Task: estimate the DFT-HSE06 result for the (110) surface of NiCuAl2 in P4/mmm (6.1 Å film) (remark: doubtful).
Answer: work function 4.74 eV

Task: estimate the DFT-PBEsol result for a (100)-oriented AuCu₅ surface in Cmmm, No. 65 (film 5.5 angstroms in thickness).
Answer: work function 4.81 eV